First-principles data

α-cristobalite SiO$_2$ cut along the (101) plane and hydroxylated to 4.9 Q³ Si–OH groups per nm², etch step (*NH)2(*O)SiF + H(g) → (*NH)2SiHF + *O• (H• breaking the Si-O back bond, from the Si side; NH in place of two of the site's O neighbours), computational cell spanning 1.63 nm² in the surface plane by RPBE//r2SCAN+rVV10 (remark: not checked against measurements) → adsorption energy E$_{ads}$ before reaction (negative = exothermic) 0.04 eV, ΔE$_{rxn}$ from isolated reactants to product 1.91 eV